First-principles data

compound	system	functional	remark	vacuum-level shift ΔE$_{vac}$ from the unmodified surface, with the slab-interior potential as reference [eV]
bromine-modified amorphous HfO$_2$ (bare starting surface, 0.8 substitutions/nm², each replacing one O with 2 Br)	simulation cell with a 1.20 nm² cross-section parallel to the surface	HSE06//r²SCAN+rVV10	one patch of a glass that a learned potential made	0.54
fluorinated (010) face of β-phase Ga$_2$O$_3$ in a rearranged configuration with both terminal and bridging F atoms, after adsorbing 0.7 molecules of HF per square nanometer	simulation cell with a 1.37 nm² cross-section parallel to the surface	RPBE//r²SCAN+rVV10	a rebuilt layer, which a real surface needn't reach	-0.06
silicon (111), monolayer hydrogen-terminated (one H per top Si atom), after 5.2 H per nm² are replaced by fluorine	simulation cell with a 1.15 nm² cross-section parallel to the surface	r²SCAN+rVV10	this method missed its lab check on level shifts	1.25
OH-terminated a-Al$_2$O$_3$ with 5.4 HCl/nm² adsorbed (rearranged structure)	simulation cell with a 1.11 nm² cross-section parallel to the surface	r²SCAN+rVV10	a rebuilt layer, which a real surface needn't reach; one patch of a glass that a learned potential made	1.72
TiO$_2$(110) (rutile, initially clean) following 1:2 O-to-F exchange of 5.2 O/nm²	simulation cell with a 1.15 nm² cross-section parallel to the surface	rev-vdW-DF2//r²SCAN+rVV10	sensitive to the slab's thickness	1.61
HBr-adsorbed AlN(10$\bar{1}$0) (surface density 9.7 HBr nm⁻², no preadsorbed species)	simulation cell with a 0.93 nm² cross-section parallel to the surface	RPBE//r²SCAN+rVV10	a rebuilt layer, which a real surface needn't reach	2.74
originally adsorbate-free bixbyite In$_2$O$_3$(111) following oxygen-to-fluorine exchange (1.7 O removed per nm², 2 F added per O removed)	simulation cell with a 1.78 nm² cross-section parallel to the surface	RPBE//r²SCAN+rVV10	-	0.44
α-cristobalite SiO$_2$(101) with an initial single-silanol density of 4.9 nm⁻², following HF adsorption at 2.5 nm⁻²	simulation cell with a 1.63 nm² cross-section parallel to the surface	RPBE//r²SCAN+rVV10	-	0.51
rearranged NH$_2$- and NH-terminated amorphous Si$_3$N$_4$ surface at an adsorbed HF coverage of 6.9 nm⁻²	simulation cell with a 1.16 nm² cross-section parallel to the surface	r²SCAN+rVV10	a rebuilt layer, which a real surface needn't reach; one patch of a glass that a learned potential made	0.50
clean C(100)-(2×1) surface of diamond, with symmetric dimers, after uptake of 2.0 H atoms/nm²	simulation cell with a 1.01 nm² cross-section parallel to the surface	RPBE//r²SCAN+rVV10	r2SCAN+rVV10 missed its lab check on level shifts; r2SCAN+rVV10's magnetism here may be an artefact	-0.38
HF-adsorbed fluorinated w-ZnO(10$\bar{1}$0) (rearranged, with surface F, 6.0 HF/nm²)	simulation cell with a 1.34 nm² cross-section parallel to the surface	r²SCAN+rVV10	a rebuilt layer, which a real surface needn't reach	-0.41